ferric oxide (No. 167), Ge atom occupying an O lattice site (GeO), 1/24 substitution; hybrid DFT (HSE06); mean density of states in a window of roughly ±0.4 eV centred on E<sub>F</sub> 0.030 states/eV per atom; spin polarisation of the electronic states near the Fermi level -86.82 %; cell spin magnetic moment 40 μB; highest spin magnetic moment among all atomic sites 4.022 μB
Sn<sub>2</sub>PdLa<sub>8</sub> (No. 12), (001) slab, 6.4 Å thin film; hybrid DFT (HSE06); mean density of states in a window of roughly ±0.2 eV centred on E<sub>F</sub> 0.849 states/eV per atom
WBaN<sub>3</sub> (No. 1), C atom occupying a N lattice site (CN) (site 5 of 6), 1/18 substitution; DFT (r2SCAN); length of lattice vector a 3.736 angstrom; lattice parameter b 6.597 angstrom; lattice constant c 6.901 angstrom; average distance from the dopant site to its nearest neighbor 1.360 angstrom; relative change in volume per atom 0.812 %
Sn5STe4 (R-3m), (11-20) surface, 6.6 Å film; DFT (PBEsol); electron affinity (EA) 4.14 eV
Bi<sub>2</sub>Ca<sub>3</sub>Sb (No. 193), Ti atom occupying a Ca lattice site (TiCa), 8.33% Ti-doped; hybrid DFT (HSE06); theoretical electronic gap between occupied and empty levels 0.000 eV
D022 InPd<sub>3</sub>, Li atom occupying an In lattice site (LiIn), 1/8 substitution; WC; mean density of states in a window of roughly ±0.4 eV centred on E<sub>F</sub> 0.700 states/eV per atom
AlIn<sub>2</sub>N<sub>2</sub>As (No. 44), (100) slab, 3.7 Å thin film; SOGGA; ionisation energy 5.30 eV
Ta<sub>2</sub>Hf<sub>2</sub>C<sub>3</sub> (No. 12), (001) slab, 15.9 Å thin film; rev-vdW-DF2 (remark: doubtful: it includes the strain energy of another functional's geometry); E<sub>surf</sub> 2.83 J/m²
Ag<sub>2</sub>CaSi<sub>2</sub> (No. 69); DFT (PBEsol); cell volume per atom 18.5 A^3/atom
Cu3AsS4 (P-43m), Mn substituting for Cu, 1 in 12; hybrid DFT (HSE06); cell spin magnetic moment 4.948 μB; highest spin magnetic moment among all atomic sites 4.341 μB
TlHfSe2Cl (P21/m), (001) surface, 8.5 Å film; r2SCAN+rVV10; E<sub>surf</sub> 0.19 J/m²
FeTi<sub>2</sub> (No. 139), (110) slab, 8.3 Å thin film; hybrid DFT (HSE06); WF 4.15 eV
Ta<sub>6</sub>Mg<sub>3</sub>O<sub>11</sub> (No. 164), P atom occupying an O lattice site (PO) (next to 4 Ta), 1/22 substitution; DFT (PBEsol); substitution energy E<sub>sub</sub> 6.19 eV
Bi<sub>2</sub>Mg<sub>2</sub>Ba (No. 139), (101) slab, 17.6 Å thin film; revTPSS; electron affinity (EA) 3.83 eV
In<sub>2</sub>Zr<sub>9</sub>Sc (No. 123), neutral Zr-on-In antisite defect (ZrIn), pure-element reservoirs, 24-atom supercell; MACE-MPA-0 (machine-learned potential); formation energy E<sub>f</sub> 1.32 eV
MgGeP2 (P-4m2), neutral P vacancy, 32-atom cell, from the pure elements; PET-OMAD-S+D3(BJ) (machine-learned potential); formation energy E<sub>f</sub> 1.37 eV